First-principles data

| crystal | case | method | shortest Zn-Ir distance from the solute [Å] | shortest Zn-Al distance from the solute [Å] | Bader charge of the Zn solute [e] | site volume of the Zn solute from Voronoi tessellation [Å³] |
|---|---|---|---|---|---|---|
| Zn_Ir at the Σ5 (310)[001] STGB of CsCl-type IrAl | most stable site, one solute atom per 0.85 nm² | r2SCAN | 2.48 | 2.58 | -0.01 | 15.0 |